First-principles data

| Formula | Case | Method | Remark | Molecular adsorption energy (negative if bound) [eV] |
|---|---|---|---|---|
| bare TiN(100) | Mo(CO)6 adsorbed on a full inhibitor layer of benzaldehyde (bound by benzaldehyde → benzaldehyde*; 2.2 per nm²), 1.78 nm² cell | optB88-vdW//r2SCAN+rVV10 | not checked against measurements; its electronic state is in doubt | -0.86 |
| bare W(110) surface | MoF6 adsorbed on a full inhibitor layer of butylphosphonic acid (bound by BuPO3H2 → PC4H10O3* + ½ H2; 5.4 per nm²), less one molecule per cell,, 1.48 nm² cell | optB88-vdW//r2SCAN+rVV10 | not checked against measurements; the reference layer relaxed to a lower form | -3.23 |
| amorphous HfO2 with 6.7 OH per nm² | (cyclopentadienyl)tris(dimethylamido)hafnium adsorbed on a full inhibitor layer of 1-octanethiol (bound by OctSH + OH* → C8H17S* + H2O; 4.2 per nm²), 1.19 nm² cell | optB88-vdW//r2SCAN+rVV10 | not checked against measurements; one patch of a glass that a learned potential made | -0.98 |